formula, system, theory, remark, ALD window upper limit (scan range 50–400 °C) [°C]
Ru(dmbd)(CO)₃/N₂H₄ thermal ALD process for Ru on Ru(0001), "doses: 10 Pa for 2 s then 100 Pa for 10 s, with 5 s purges, dmbd: 2,3-dimethylbutadiene", a mean-field microkinetic model on optB88-vdW//rev-vdW-DF2 (worse than guessing on published processes), "this model missed its lab check; the model has no sink for the precursor's carbon, so any that stays limits growth; no sign that the precursor is stable", 400